DFT results

When MgHfPdZn (space group F-43m) is calculated with DFT-r2SCAN, the mean Bader effective charge QB of Mg is 1.58 e, the mean Bader effective charge QB of Hf is 1.44 e, the mean Bader effective charge QB of Pd is -2.01 e and the mean Bader effective charge QB of Zn is -1.02 e. We ran DFT-r2SCAN on Rb5InPb8 (space group R-3m) and found that its mean Bader effective charge QB of Rb is 0.73 e, its mean Bader effective charge QB of In is -0.05 e and its mean Bader effective charge QB of Pb is -0.45 e.